DFT results

HSE06+SOC gives YSbS3 [P21/m] an intrinsic conductivity normalised by the scattering time τ along the axis of highest σ at 900 K of 0.0041 ×10¹⁸ per Ω m s, a σ_2/τ (undoped, 900 K) of 0.0015 ×10¹⁸ per Ω m s and a σ/τ (no doping, third principal direction, T = 900 K) of 0.00078 ×10¹⁸ per Ω m s.

HSE06+SOC gives Sr2AgCuO4 [P4/mmm] an intrinsic electrical conductivity in the a direction divided by the relaxation time at 300 K of 190 ×10¹⁸ per Ω m s, an intrinsic electrical conductivity in the a direction divided by the relaxation time at 600 K of 190 ×10¹⁸ per Ω m s, an intrinsic electrical conductivity in the a direction divided by the relaxation time at 900 K of 200 ×10¹⁸ per Ω m s, an intrinsic c-axis conductivity per unit relaxation time (σ_c/τ) at T = 300 K of 6.5 ×10¹⁸ per Ω m s, an intrinsic c-axis conductivity per unit relaxation time (σ_c/τ) at T = 600 K of 6.5 ×10¹⁸ per Ω m s and an intrinsic c-axis conductivity per unit relaxation time (σ_c/τ) at T = 900 K of 6.6 ×10¹⁸ per Ω m s.

r2SCAN+SOC gives CrP2 [C2/m] (remark: The undoped crystal's own electrons and holes change the coefficient by 10 μV/K or more up to 10²¹ per cm³ at 300 K, up to 10²¹ at 600 K and up to 10²¹ at 900 K, and the second set's often at heavier doping and lower temperature too. Those values hang on the overlap, and on giving electrons and holes the same relaxation time. r2SCAN can close a real gap. HSE06 gives these bands no gap) a σ/τ (no doping, third principal direction, T = 300 K) of 47 ×10¹⁸ per Ω m s, a σ/τ (no doping, third principal direction, T = 600 K) of 46 ×10¹⁸ per Ω m s and a σ/τ (no doping, third principal direction, T = 900 K) of 47 ×10¹⁸ per Ω m s.

HSE06+SOC predicts that Rb2Se3 [Cmc21] has an intrinsic σ/τ at 900 K of 0.0010 ×10¹⁸ per Ω m s.

r2SCAN+SOC gives Ba3Te2Se [Immm] an intrinsic σ/τ at 900 K of 0.00014 ×10¹⁸ per Ω m s.

r2SCAN+SOC predicts that 1T-HfS2 [P-3m1] (remark: The undoped crystal's own electrons and holes change the coefficient by 10 μV/K or more up to 10¹⁸ per cm³ at 900 K, and the second set's often at heavier doping and lower temperature too. Those values hang on the gap, and on giving electrons and holes the same relaxation time. r2SCAN usually makes a gap too narrow. HSE06 gives these bands a gap of 1.84 eV) has an intrinsic electrical conductivity in the a direction divided by the relaxation time at 600 K of 4.2e-05 ×10¹⁸ per Ω m s, an intrinsic electrical conductivity in the a direction divided by the relaxation time at 900 K of 0.0061 ×10¹⁸ per Ω m s, an intrinsic c-axis conductivity per unit relaxation time (σ_c/τ) at T = 600 K of 4.8e-05 ×10¹⁸ per Ω m s and an intrinsic c-axis conductivity per unit relaxation time (σ_c/τ) at T = 900 K of 0.0054 ×10¹⁸ per Ω m s.

r2SCAN+SOC predicts that Ge7Si9 [Pm] (remark: The undoped crystal's own electrons and holes change the coefficient by 10 μV/K or more up to 10¹⁸ per cm³ at 600 K and up to 10¹⁹ at 900 K, and the second set's often at heavier doping and lower temperature too. Those values hang on the gap, and on giving electrons and holes the same relaxation time. r2SCAN usually makes a gap too narrow. HSE06 gives these bands a gap of 0.95 eV) has an intrinsic σ/τ at 300 K of 1.1e-05 ×10¹⁸ per Ω m s, an intrinsic σ/τ at 600 K of 0.016 ×10¹⁸ per Ω m s and an intrinsic σ/τ at 900 K of 0.25 ×10¹⁸ per Ω m s.

r2SCAN+SOC predicts that Bi3InSn2Se8 [C2/m] (remark: The undoped crystal's own electrons and holes change the coefficient by 10 μV/K or more up to 10²⁰ per cm³ at 300 K, up to 10²⁰ at 600 K and up to 10²¹ at 900 K, and the second set's often at heavier doping and lower temperature too. Those values, of which some even have their sign reversed, hang on the gap, and on giving electrons and holes the same relaxation time. r2SCAN usually makes a gap too narrow. HSE06 gives these bands a gap of 0.08 eV) has an intrinsic conductivity normalised by the scattering time τ along the axis of highest σ at 300 K of 2.4 ×10¹⁸ per Ω m s, an intrinsic conductivity normalised by the scattering time τ along the axis of highest σ at 600 K of 7.3 ×10¹⁸ per Ω m s, an intrinsic conductivity normalised by the scattering time τ along the axis of highest σ at 900 K of 13 ×10¹⁸ per Ω m s, a σ_2/τ (undoped, 300 K) of 1.4 ×10¹⁸ per Ω m s, a σ_2/τ (undoped, 600 K) of 4.0 ×10¹⁸ per Ω m s and a σ_2/τ (undoped, 900 K) of 6.4 ×10¹⁸ per Ω m s.